{"compound": "amorphous InGaZnO4", "system": "reaction Zn-O + H2O → Zn-OH + H-O of one molecule with one Zn-O bond, at one 1.99 Å bond picked for a low product, with the attacked Zn bonded to 4 O, and the leaving O to 1 Ga, 1 Zn and 1 In at angles of 100° and 116° to the bond", "method": "rev-vdW-DF2 on r2SCAN+rVV10 geometries", "remark": "the same calculation in r2SCAN+rVV10 missed its lab check on reaction energies; a learned potential made the glass; other bonds change too; the search is unsure in glasses with a metal; the molecule falls apart with no barrier; includes a lasting rearrangement of the glass", "reaction energy (from the free gas and the empty glass, negative if favourable) [eV]": -0.32}
{"compound": "alpha-quartz silica", "space_group": "P3221", "system": "Li incorporated on the Si sublattice (Li_{Si})", "method": "DD-RSH-CAM", "remark": "the host's gap may be too wide", "transition level above valence band (-2/-3) [eV]": 7.06, "transition level below conduction band (-2/-3) [eV]": 3.87}
{"compound": "non-crystalline HfO2 with an areal fluorine density of 6.7 atoms nm⁻²", "system": "reaction F* + BuSH → SBu* + HF (BuSH = butanethiol), 1.19 nm² cell", "method": "HSE06-D3(BJ)//r2SCAN+rVV10", "remark": "not checked against measurements; one patch of a glass that a learned potential made; other bonds change too; the slab has a lower form", "reaction energy (from the separated reactants to the adsorbed products) [eV]": -0.76, "reaction energy (from the separated reactants to the separated products) [eV]": 0.27, "desorption energy of the gaseous product [eV]": 1.03}
{"compound": "clean Ru(0001) surface", "system": "reaction AlMe2(OiPr) → AlMe(OiPr)* + Me* (AlMe2(OiPr) = isopropoxodimethylaluminium) at a full inhibitor layer of acetylacetone (enol) (bound by Hacac → C5H7O2* + ½ H2; 2.5 per nm²), 1.57 nm² cell", "method": "r2SCAN+rVV10", "remark": "the inhibitors move aside, over an unknown barrier", "Bader charge of the reacting Al atom at the transition state [e]": 2.22, "Bader charge of the reacting C atom at the transition state [e]": -0.40}